First-principles data

## amorphous InGaZnO4 quenched at 3 K/ps, O atom (bonded to 1 In and 2 Ga at 1.87 to 2.10 Å), melt-quench model no. 1, without defects
LAK on r2SCAN geometries results
remark: such values missed their lab check; a learned potential made the glass
nuclear quadrupole coupling constant C_Q of ¹⁷O: 5.64 MHz